Computed values

Crystal & Symmetry & Method & Result \\
\hline
ZrAu2 & I4/mmm & hybrid DFT (HSE06) & spin moment of Zr 0.17 μB \\
AuBe5-type Ni$_5$Zr & F$\bar{4}$3m & r2SCANh & spin moment of Zr 0.20 μB; spin moment of Ni 0.97 μB \\
L12 AlZr$_3$ & - & DFT-PBE & spin moment of Zr 0.00 μB \\